First-principles data

According to r²SCAN+rVV10, intermetallic WPtNi (I4mm) has an enthalpy of formation of -0.12 eV/atom. According to MACE-MPA-0 (machine-learned potential), CoZnSi (cobalt zinc silicide) (P2_1/m) has an enthalpy of formation of -0.27 eV/atom. At the WC level, MgCu2SnSe3Te (Cm) shows a calculated band gap of 0.00 eV. According to SG4, ordered Si2.5Ge0.5C2 (Cm) has a calculated band gap of 0.00 eV. According to r²SCAN, Nb4Rh4Ga2BiSb (I-4) has a directionally averaged hole effective mass (harmonic mean) of 0.448 mₑ. According to r²SCAN+rVV10, Ni2Ge (nickel germanide) (P6_3/mmc) has an enthalpy of formation of -0.25 eV/atom. Measurements on Ni2Ge (Pnma) find a formation enthalpy of -110.1 kJ/mol. According to HISS, V3Ag4 (P6/mmm) has a V/N of 15.4 Å^3/atom. At the GGA-PBEsol level, MgSc2B6 (magnesium scandium boride) (P6/mmm) shows a bulk resistivity at room temperature of 14.5 micro-ohm cm. At the r²SCAN-L level, ZnFeSe2 (zinc iron selenide) (P-4m2) (remark: not the ground state) shows a total magnetic moment per atom of 1.00 μ_B/atom. At the r²SCAN0 level, Au2ZnSiS4 (Pmn2_1) (-2.4% biaxial strain in the (001) plane) shows a calculated band gap of 3.36 eV. At the HSE06+D3(BJ) level, Y2In2SeS5 (Cm) shows an enthalpy of formation of -1.56 eV/atom. According to HSE06, BaLaF5 (barium lanthanum fluoride) (C2/c) has a calculated lowest direct bandgap of 9.300 eV. According to GGA-PBEsol, LuGeTe (P4/nmm) has a product of resistivity and electron mean free path in the ab plane of 10.80 10⁻¹⁶ Ω m², a ρλ figure of merit for c-axis transport of 22.88 10⁻¹⁶ Ω m², a Voigt-Reuss-Hill Poisson ratio ν_VRH of 0.241, a polycrystalline longitudinal elastic wave velocity vl of 3.743 km s⁻¹, a speed of sound (shear waves, polycrystal) of 2.188 km s⁻¹ and a Debye temperature (elastic) of 254.2 K. At the HSE06 level, Ga2AlNAs2 (I-4m2) (at 5 GPa) shows a calculated lowest direct bandgap of 0.823 eV. At the GFN1-xTB (tight binding) level, Ru (-1.5% uniaxial strain along [0001]) shows a lowest zone-center optical phonon frequency (negative if imaginary) of 165.7 cm^-1. At the HSE06 level, delafossite PdCoO2 (R-3m) (-0.8% biaxial strain in the (10-10) plane) shows an electronic DOS in a window of about ±0.2 eV centered on the Fermi energy of 0.075 states/eV per atom, a strain energy per atom of 2.307 meV/atom and a mean in-plane normal stress in the tension-positive convention of -4.620 GPa.